Si (Fd-3m) with Ti on 3.12% of the Si sites (1.5×10²¹ cm⁻³), periodic array of neutral dopants, at the undoped r2SCAN lattice, no spin-orbit coupling; TASK on r²SCAN geometries (remark: not checked against measurements); mean energy of the Ti d level in the valence band (above the valence band edge) -0.63 eV; bottom of the Ti d level in the valence band (above the valence band edge) -1.44 eV; top of the Ti d level in the valence band (above the valence band edge) -0.13 eV; filling of the Ti d level in the valence band 100 %; share on Ti of the Ti d level in the valence band 34 %